First-principles data

| Compound | Case | Theory | Remark | Result |
|---|---|---|---|---|
| substitutional In on an Hf site near the amorphous HfO2/amorphous InGa3Zn2O8 interface | 2.2 Å into the amorphous HfO2 from interface 2, at a site bonded to 6 O | hybrid DFT (HSE06) | one site in one model; involves a charge at which the stack's own anions bond to each other; this method missed its lab check | defect level (+1/-1) above E_V of a-InGa3Zn2O8 1.16 eV; depth of the (+1/-1) defect level below the conduction band edge of amorphous InGa3Zn2O8 1.70 eV; defect level (+1/-1) above E_V of a-HfO2 1.08 eV; depth of the (+1/-1) defect level below the conduction band edge of amorphous HfO2 4.47 eV |
| C replacing O, plus added H, near the interface of an amorphous Al2O3 layer on amorphous InGa3Zn2O8 | 1.8 Å into the amorphous InGa3Zn2O8 from interface 1 | HISS | one site in one model; a metastable level in HSE06; includes a wider rearrangement of the stack; its depth differs with its charge; the same calculation in HSE06 missed its lab check | defect level (+2/+1) above E_V of a-InGa3Zn2O8 2.40 eV |